gas-phase oxidative addition WCp2 + SiH2Cl2 → WH(SiHCl2)Cp2 | ωB97X-D3(BJ) | Hirshfeld partial charge on the W atom of the first reactant: 0.20 e | d(Si–H) of the reacting bond in the second reactant: 1.47 angstrom | second-reactant Mayer bond order for the Si–H bond that undergoes reaction: 0.94 | Hirshfeld charge at the Si center of the second reactant: 0.35 e
homogeneous gas reaction WO2Cl2 + HCHO → W(HCOO)(OH)Cl2 (addition route) | ωB97X-D3(BJ) | Hirshfeld partial charge on the W atom of the first reactant: 0.78 e | d(H–C) of the reacting bond in the second reactant: 1.12 angstrom | second-reactant Mayer bond order for the H–C bond that undergoes reaction: 0.94
homogeneous gas reaction WO2Cl2 + H2 → WH(O)(OH)Cl2 (addition route) | ωB97X-D3(BJ) | Hirshfeld partial charge on the W atom of the first reactant: 0.78 e | second-reactant H-H bond length for the bond that reacts: 0.76 angstrom | Mayer bond order of the reacting H–H bond in the second reactant: 1.00